{"formula": "Ag3Ga", "sg": "Pm-3m", "case": "Al dopant on a Ga site (Al(Ga)), 1 of 8 replaced", "xc": "DFT (PBEsol)", "substitution energy E_sub [eV]": -0.2}
{"formula": "ordered Hf0.5Ti0.5Ge", "sg": "P21/m", "case": "(010) surface plane, 7.6 Å thick", "xc": "PET-OMAD-S (machine-learned potential)", "surface energy per unit area [J m⁻²]": 1.7}
{"formula": "Ge3Si3N8", "sg": "Imm2", "case": "Sb substituting for Si (6-fold site), 1 in 6", "xc": "PET-OMat-S+D3(BJ) (machine-learned potential)", "substitution energy E_sub [eV]": 4.7}
{"formula": "ordered GaTe0.5Se0.5", "sg": "P-6m2", "case": "Ge dopant on a Ga site (Ge(Ga)) (next to 1 Ga and 3 Te), 1 of 16 replaced", "xc": "rev-vdW-DF2", "remark": "doubtful: it includes the strain energy of another functional's geometry", "substitution energy E_sub [eV]": 1.0}
{"formula": "TiVP2Te6", "sg": "C2", "xc": "DFT-LDA", "net spin moment [μB/atom]": 0.2}
{"formula": "Ga2NAs", "sg": "Pmn21", "case": "(100) surface, 5.4 Å film", "xc": "r2SCAN meta-GGA", "valence band maximum below the vacuum level [eV]": 5.4}
{"formula": "ordered Sb2Se1.5Te1.5", "sg": "C2/m", "case": "(010) surface plane, 4.1 Å thick", "xc": "DFT-LDA", "theoretical bandgap energy [eV]": 1.0, "measured": "bulk Sb2Se1.5Te1.5 (alloy): optical gap 0.09 eV (optical properties)"}
{"formula": "magnesium titanium trioxide (MgTiO3)", "sg": "C2/m", "case": "(001) surface plane, 11.8 Å thick", "xc": "DFT (PBE)", "valence band maximum below the vacuum level [eV]": 8.0}
{"formula": "LiCo2", "sg": "P63/mmc", "case": "neutral Co vacancy (site 1 of 2), 36-atom cell, Li-rich", "xc": "r2SCAN meta-GGA", "remark": "doubtful: it includes the strain energy of another functional's geometry", "energy of formation [eV]": 1.2}
{"formula": "SnSi2", "sg": "I-4m2", "case": "(100) surface plane, hydrogen-terminated film, 6.1 Å thick", "xc": "DFT-LDA", "remark": "doubtful: it includes the strain energy of another functional's geometry", "excess energy per unit surface area vs. the bulk and free H2 molecules [J m⁻²]": 0.177}
{"formula": "Mo4Ag", "sg": "Fmmm", "case": "(010) surface plane, 4.4 Å thick", "xc": "DFT-LDA", "density of electronic states g(E) within roughly 0.2 eV on either side of the Fermi level [states/eV per atom]": 0.774}
{"formula": "caesium lead chloride (CsPbCl3)", "sg": "Pnma", "xc": "r²SCAN0", "theoretical bandgap energy [eV]": 5.2}
{"formula": "ordered Hg0.5Zn0.5Se0.5Te0.5", "sg": "R3m", "xc": "DFT (PBEsol)", "a-axis length [angstrom]": 4.291, "c-axis lattice parameter [angstrom]": 21.34}
{"formula": "rutile (titanium(IV) oxide)", "xc": "DFT (PBEsol)", "formation energy from the elements [eV/atom]": -3.1, "measured": "formation enthalpy -944.75 kJ/mol (rutile, 298.15 K, oxygen combustion calorimetry)"}
{"formula": "D022 TaGa3", "xc": "DFT (PBEsol)", "formation energy from the elements [eV/atom]": -0.2}
{"formula": "ordered Hf0.75Ti0.25Se2", "sg": "C2/m", "case": "freestanding sheet, 2-layer stack", "xc": "DFT-LDA", "E_vac − E_F [eV]": 5.5}